DFT results

formula  symmetry  system  theory  remark  result
Mo₄AlC₂As  P6̄m2  cell parameters taken from Nb₄AlC₂As  rVV10  -  electronic DOS in a window of about ±0.2 eV centered on the Fermi energy 0.686 states/eV per atom
Cu2HgTiSe4  I-42m  -  DFT (LDA)  -  lowest zone-center optical phonon frequency (negative if imaginary) 36.58 cm-1
In₂Al₂NSb₃  P3m1  -  DFT-HSE06  -  Debye characteristic temperature from elastic data 220.7 K
ScGeSe3  Cmc21  -  rVV10  without LO-TO splitting  highest optical phonon frequency at Γ 257 cm-1